Q: What does r²SCAN on r²SCAN+rVV10 geometries give for a Cl atom (in Cl3Ti; bonded to Ti; one of 3 alike) of the adsorbed product of the step TiCl4 → TiCl3* + Cl* on clean GaAs(110) surface (coverage 0.74 per nm²) (remark: the product may have lower forms)?
A: The Bader effective charge of chlorine in the ground state is -0.56 e and the range of initial-state Cl 2p3/2 core-level shifts among like atoms (max − min) is 0.32 eV.